{"formula": "C13H14N2O2", "sg": "P-1, #2", "xc": "r²SCAN+rVV10", "m_e* at 2° from a [mₑ]": 1.1, "effective mass of electrons at an angle of 13° to the crystallographic b axis [mₑ]": 26}
{"formula": "Ag1 Ca1 Cl6 Sc1", "sg": "P-31c, #163", "xc": "r²SCAN+rVV10", "in-plane electron effective mass m*_ab [mₑ]": 2.3, "m_e* along c [mₑ]": 2.2}
{"formula": "Ge2 Hf1 Li2 Rh2 Ti1", "sg": "P-4m2, #115", "xc": "DFT (r2SCAN)", "in-plane electron effective mass m*_ab [mₑ]": 1.4, "m_e* along c [mₑ]": 0.61}
{"formula": "F6 H1 K1 Ti1", "sg": "P1, #1", "xc": "DFT (r2SCAN)", "m_e* at 2° from a [mₑ]": 28}
{"formula": "Ag1 Bi1 O2", "sg": "P21/m, #11", "xc": "r²SCAN+rVV10", "m_e* (⊥ ab) [mₑ]": 0.40, "b-axis electron effective mass [mₑ]": 0.52, "electron mass parallel to the a-axis [mₑ]": 0.54}
{"formula": "Np1 O12 Yb6", "sg": "R-3, #148", "xc": "DFT (r2SCAN)", "in-plane electron effective mass m*_ab [mₑ]": 34, "m_e* along c [mₑ]": 14}
{"formula": "C18H8B2N4O4", "sg": "P-1, #2", "xc": "r²SCAN+rVV10", "effective mass of electrons at an angle of 4° to the crystallographic b axis [mₑ]": 1.5, "m_e* at 13° from the ab-plane normal [mₑ]": 5.9, "m_e* (3° from a*) [mₑ]": 27}
{"formula": "C5H16CdCl2O9P2", "sg": "P-1, #2", "xc": "r²SCAN+rVV10", "effective electron mass at 10° to the [111] direction [mₑ]": 4.7, "effective mass of electrons at an angle of 22° to the crystallographic b axis [mₑ]": 9.2, "m_e* at 20° from a [mₑ]": 24}
{"formula": "C30H30Dy2N2O16", "sg": "P-1, #2", "xc": "r²SCAN+rVV10", "electron effective mass m* along a direction tilted 22° from the reciprocal axis b* [mₑ]": 21}
{"formula": "V2O3F3", "sg": "P1", "xc": "r²SCAN+U", "m_e* (7° from a*) [mₑ]": 21}
{"formula": "Cu4 K1 Mg1 O13 V3", "sg": "P21/m, #11", "xc": "DFT (r2SCAN)", "electron mass parallel to the a-axis [mₑ]": 6.2}
{"formula": "Al1 In1 Mg1 O4", "sg": "P4122, #91", "xc": "DFT (r2SCAN)", "in-plane electron effective mass m*_ab [mₑ]": 0.34, "m_e* along c [mₑ]": 0.36}
{"formula": "Ni1 O10 Se2 V2", "sg": "P-1, #2", "xc": "r²SCAN+U", "effective electron mass at 18° to the [01−1] direction [mₑ]": 3.1, "effective electron mass at 16° to the [011] direction [mₑ]": 5.0, "m_e* (6° from a*) [mₑ]": 30}
{"formula": "CsMn(HSO4)(SO4)·2H2O", "sg": "P1, #1", "xc": "r²SCAN+U", "effective electron mass at 16° to the [1−10] direction [mₑ]": 0.50, "effective electron mass at 6° to the [110] direction [mₑ]": 0.52, "m_e* at 15° from the ab-plane normal [mₑ]": 0.53}
{"formula": "Bi1 Cr2 Cu1 O8", "sg": "I-4m2, #119", "xc": "r²SCAN+U", "in-plane electron effective mass m*_ab [mₑ]": 3.0, "m_e* along c [mₑ]": 0.84}
{"formula": "C18H18N2O", "sg": "P-1, #2", "xc": "r²SCAN+rVV10", "m_e* at 7° from a [mₑ]": 2.5, "effective electron mass at 20° to the [011] direction [mₑ]": 5.2, "effective electron mass at 11° to the [01−1] direction [mₑ]": 15}
{"formula": "Ir1 K3 O6 Rh2", "sg": "C2/m, #12", "xc": "DFT (r2SCAN)", "m_e* at 16° from a [mₑ]": 1.6, "b-axis electron effective mass [mₑ]": 1.8, "m_e* at 16° from the ab-plane normal [mₑ]": 4.6}
{"formula": "Cs2RbMg2Br7", "sg": "I4/mmm", "xc": "r²SCAN+rVV10", "in-plane electron effective mass m*_ab [mₑ]": 0.34, "m_e* along c [mₑ]": 0.99}
{"formula": "Ni1 O12 Re2 Sr4", "sg": "R-3m, #166", "xc": "r²SCAN+U", "in-plane electron effective mass m*_ab [mₑ]": 1.9, "m_e* along c [mₑ]": 4.0}
{"formula": "Al1 F1 O4 Se1", "sg": "C2/c, #15", "xc": "DFT (r2SCAN)", "b-axis electron effective mass [mₑ]": 0.52, "m_e* (7° from a*) [mₑ]": 0.61, "electron mass 7° off the c-axis [mₑ]": 0.67}
{"formula": "MoO2(OH)2·H2O", "sg": "Pc, #7", "xc": "r²SCAN+rVV10", "m_e* along c [mₑ]": 0.60, "b-axis electron effective mass [mₑ]": 2.1}
{"formula": "F2 O3 V2", "sg": "P-1, #2", "xc": "r²SCAN+U", "effective electron mass at 4° to the [1−10] direction [mₑ]": 1.5, "m_e* at 16° from the ab-plane normal [mₑ]": 6.4, "effective electron mass at 16° to the [11−1] direction [mₑ]": 8.6}
{"formula": "O7 P2 Ru1", "sg": "P-1, #2", "xc": "DFT (r2SCAN)", "effective electron mass at 8° to the [1−11] direction [mₑ]": 3.9, "effective electron mass at 18° to the [1−1−1] direction [mₑ]": 4.9}
{"formula": "Br1 Rh1 Se1", "sg": "P21/m, #11", "xc": "r²SCAN+rVV10", "m_e* at 9° from the ab-plane normal [mₑ]": 0.26, "m_e* at 9° from a [mₑ]": 0.72, "b-axis electron effective mass [mₑ]": 0.87}
{"formula": "C3H6N6O", "sg": "P21/c", "xc": "r²SCAN+rVV10", "electron mass 6° off the c-axis [mₑ]": 13, "b-axis electron effective mass [mₑ]": 13, "m_e* (6° from a*) [mₑ]": 31}
{"formula": "Bi3 I3 O4 Sr1", "sg": "I4mm, #107", "xc": "r²SCAN+rVV10", "in-plane electron effective mass m*_ab [mₑ]": 0.20, "m_e* along c [mₑ]": 7.5}
{"formula": "Ge1 O5 Ru1 Sr1", "sg": "C2/c, #15", "xc": "DFT (r2SCAN)", "m_e* along c [mₑ]": 0.42, "electron effective mass m* parallel to the reciprocal axis a* [mₑ]": 3.3, "b-axis electron effective mass [mₑ]": 5.4}
{"formula": "alpha-CaAlF5", "xc": "DFT (r2SCAN)", "b-axis electron effective mass [mₑ]": 0.57, "m_e* along c [mₑ]": 0.57, "electron effective mass m* parallel to the reciprocal axis a* [mₑ]": 0.61}
{"formula": "Na2 O6 Pt1 Rh2", "sg": "C2/m, #12", "xc": "DFT (r2SCAN)", "b-axis electron effective mass [mₑ]": 1.2, "m_e* (19° from a*) [mₑ]": 1.2, "electron mass 19° off the c-axis [mₑ]": 1.8}
{"formula": "C15H12S4", "sg": "P21212, #18", "xc": "r²SCAN+rVV10", "electron mass parallel to the a-axis [mₑ]": 4.0, "m_e* along c [mₑ]": 5.7, "b-axis electron effective mass [mₑ]": 7.2}
{"formula": "As1 Cu1 O4", "sg": "C2/m, #12", "xc": "r²SCAN+rVV10", "b-axis electron effective mass [mₑ]": 3.2, "electron mass 4° off the c-axis [mₑ]": 4.8, "m_e* (4° from a*) [mₑ]": 45}
{"formula": "Be2 Bi1 Br8 Cs1", "sg": "R-3, #148", "xc": "r²SCAN+rVV10", "in-plane electron effective mass m*_ab [mₑ]": 2.4, "m_e* along c [mₑ]": 5.7}